DFT results

With HSE06 hybrid DFT, we obtain for CoCr3P6O24 [P1] a calculated band gap of 0.2 eV.
Calculations on Sr4O3F2 [C2/m] with HSE06 hybrid DFT yield a calculated band gap of 4.8 eV.
With HSE06 hybrid DFT, we obtain for C12H14O4Zn [Cc] a calculated band gap of 6.4 eV.
With HSE06 hybrid DFT, we obtain for AlBa4P4 [P4_2/nmc] a calculated band gap of 0.0 eV.
With HSE06 hybrid DFT, we obtain for BaSn(BO3)2 [R-3] a calculated band gap of 5.7 eV.
With HSE06 hybrid DFT, we obtain for NbTlF6 [Fm-3m] a calculated band gap of 5.4 eV.
With HSE06 hybrid DFT, we obtain for PdAg2Br8 [C2/m] a calculated band gap of 1.3 eV.
Calculations on La2PdGe2 [C2/m] with HSE06 hybrid DFT yield a calculated band gap of 0.0 eV.